Simulation summary

Within LAK on r²SCAN geometries, a Ga atom (neighbours O at 1.82, 1.85, 1.86 and 1.91 Å; nearest metal In at 3.04 Å; 2.4 Å from the defect) at interstitial H (charge 0; as H on metal; nearest metals Zn at 1.7 Å, Ga at 2.4 Å, Zn at 2.5 Å, Ga at 2.8 Å and In at 3.0 Å) in amorphous InGaZnO4 (cooled at 270 K/ps) (remark: a learned potential made the glass; the structure isn't a minimum in HSE06; the isotropic part lacks core polarization; this form is never the stable one in HSE06) is found to have an isotropic hyperfine coupling a<sub>iso</sub> of gallium-69 of -47.4 MHz, a principal ⁶⁹Ga hyperfine coupling constant of smallest magnitude of -45.4 MHz, an intermediate-magnitude ⁶⁹Ga A-tensor principal component of -48.0 MHz and a principal ⁶⁹Ga hyperfine coupling constant of largest magnitude of -48.7 MHz.

Within harmonic transition-state theory on optB88-vdW//rev-vdW-DF2, the elementary step *WO → *W + *O on the Si-terminated tetragonal WSi<sub>2</sub>(112) surface (remark: the same calculation in rev-vdW-DF2 missed its lab check on barriers; the saddle has no imaginary mode on a rigid slab; a much lower path may exist) is found to have a log10(k<sub>f</sub>/s⁻¹) at 200 °C of -4.5, a log10(k<sub>f</sub>/s⁻¹) at 300 °C of -1.6 and a log10(k<sub>f</sub>/s⁻¹) at 400 °C of 0.5.